Computed values

tin selenide (Sn2Se3) (R-3m, rhombohedral) was studied in HSE06+D3(BJ), where its electronic DOS in a window of about ±0.2 eV centered on the Fermi energy equals 0.281 states/eV per atom. The (100) face of Ba-Zn-Al-Sn compound BaZn2AlSn (I4mm, tetragonal) (4.6 Å slab) was studied in HSE06, where its electronic DOS in a window of about ±0.2 eV centered on the Fermi energy equals 0.415 states/eV per atom. Nb2MoCo (Fm-3m) was studied in rev-vdW-DF2, where its electronic DOS in a window of about ±0.2 eV centered on the Fermi energy equals 0.823 states/eV per atom, its average v_F equals 3.294 10⁵ m/s, its spin polarization near E_F equals 33.71 % and its largest on-site spin moment equals 0.970 Bohr magnetons. Within PBEsol, the (100) surface of CaCo2B2N (I4/mmm) (3.4 Å film) is found to have an electronic DOS in a window of about ±0.2 eV centered on the Fermi energy of 0.744 states/eV per atom, a spin polarization near E_F of -69.90 % and a largest on-site spin moment of 0.659 Bohr magnetons. Within r²SCAN, a (001) slab of ruthenium indium oxide (RuInO4) (~8 Å thick, indexed on the ordered crystal's axes, outermost O replaced by Se) is found to have an electronic DOS in a window of about ±0.2 eV centered on the Fermi energy of 0.406 states/eV per atom. the Ba-La-Co compound BaLa2Co (P-3m1, trigonal) was studied in mBEEF, where its electronic DOS in a window of about ±0.2 eV centered on the Fermi energy equals 1.006 states/eV per atom and its average v_F equals 2.632 10⁵ m/s. The (001) face of cobalt silicide (Co3Si) (Cmcm, orthorhombic) (10.9 Å slab) was studied in r²SCAN, where its electronic DOS in a window of about ±0.2 eV centered on the Fermi energy equals 0.516 states/eV per atom and its largest on-site spin moment equals 2.007 Bohr magnetons. The (11-20) face of lanthanum iridium arsenide (LaIrAs2) (R-3m, rhombohedral) (4.1 Å slab) was studied in GAM, where its electronic DOS in a window of about ±0.2 eV centered on the Fermi energy equals 0.962 states/eV per atom. The (11-20) face of lanthanum cobalt copper oxide (La2CoCuO6) (R-3, rhombohedral) (8.2 Å slab) was studied in PBEsol, where its electronic DOS in a window of about ±0.2 eV centered on the Fermi energy equals 0.556 states/eV per atom, its spin polarization near E_F equals -68.19 % and its largest on-site spin moment equals 1.931 Bohr magnetons. Within r²SCAN, the (10-10) surface of MgLaAu2Zn2 (P-3m1) (15.5 Å film) is found to have an electronic DOS in a window of about ±0.2 eV centered on the Fermi energy of 0.588 states/eV per atom. Within rMS-RPBEl, Mn2Ga2Si (P-3m1) is found to have an electronic DOS in a window of about ±0.2 eV centered on the Fermi energy of 0.485 states/eV per atom, a spin polarization near E_F of -10.96 % and a largest on-site spin moment of 2.300 Bohr magnetons. The (110) face of Cu-Zn-Bi compound CuZnBi (F-43m, cubic) (8.7 Å slab) was studied in HISS, where its electronic DOS in a window of about ±0.2 eV centered on the Fermi energy equals 0.096 states/eV per atom.